We ran r²SCAN+rVV10 on the etch step (*Ge)2GeCl2 + H2O(g) → (*Ge)GeCl2(OH) + *GeH (H2O breaking the Ge-Ge back bond; once the site has reacted with 1 Cl2) on Ge(100)-(2×1), with one Cl on each dimer atom (1.28 nm² cell) (remark: includes the strain of a crowded layer; its k-points omit Γ, so the gap may be too wide) and found that its highest occupied orbital energy of the initial slab on the absolute vacuum scale is -6.42 eV and its lowest unoccupied level of the slab relative to the vacuum level before reaction is -5.13 eV.
When the etch step (*O)SiF3 + HF(g) + MeOH(g) → *OH + CH3OH(g) + SiF4(g) (HF breaking the last Si-O back bond, with MeOH as the proton's relay; once the site has reacted with 2 HF) on α-cristobalite SiO2(101) slab terminated by 4.9 single Si–OH groups per nm² of surface (1.63 nm² slab model) is calculated with r²SCAN+rVV10, the highest occupied orbital energy of the initial slab on the absolute vacuum scale is -8.26 eV, the lowest unoccupied level of the slab relative to the vacuum level before reaction is -1.62 eV, the slab HOMO energy vs. vacuum after reaction, with any gas-phase product removed is -7.92 eV and the slab LUMO energy vs. vacuum after reaction, with any gas-phase product removed is -1.45 eV.
When the etch step (*Si)2(*SiH)Si• + SF6(g) → (*Si)2(*SiH)SiF + SF5(g) (the dangling bond taking F from SF6) on Si(100)-(2×1), with one H on each dimer atom (1.18 nm² cell) is calculated with r²SCAN+rVV10 (remark: its k-points omit Γ, so the gap may be too wide), the highest occupied orbital energy of the initial slab on the absolute vacuum scale is -5.10 eV, the lowest unoccupied level of the slab relative to the vacuum level before reaction is -3.97 eV and the slab HOMO energy vs. vacuum after reaction, with any gas-phase product removed is -5.44 eV.
We ran r²SCAN+rVV10 on the reaction SbH* → Sb* + H* (decomposition of an adsorbed fragment; the group's H moves to a surface Ge atom that is bonded to its site) bridging neighbouring atoms of two dimers in one row (Ge and Ge) on Ge/Si(001)-2×1 with its top layer made of Ge and nothing else adsorbed (lateral cell size 2.36 nm²) (remark: its k-points omit Γ, so the gap may be too wide) and found that its top of the slab's occupied states referenced to vacuum before the step is -5.05 eV and its slab LUMO energy relative to vacuum before the reaction step is -4.36 eV.